First-principles data

bare W(110), reaction MoO2(acac)2 → C10H13MoO6* + H* (by C-H scission; MoO2(acac)2 = bis(acetylacetonato)dioxomolybdenum) at a full inhibitor layer of (dimethylamino)trimethylsilane (bound by SiMe3(NMe2) → SiC5H14N* + ½ H2; 2.0 per nm²), 1.48 nm² cell | r2SCAN+rVV10 | interatomic distance between the reacting carbon and hydrogen atoms at the transition state: 1.59 Å | interatomic distance between the reacting hydrogen and tungsten atoms at the transition state: 2.02 Å | interatomic distance between the reacting carbon and tungsten atoms at the transition state: 3.02 Å